Computed values

## MgGa2Se2S2 [R-3m], Eu on Mg's site
HSE results
E(1+/0) - E_VBM: 1.48 eV
E_CBM - E(1+/0): 0.90 eV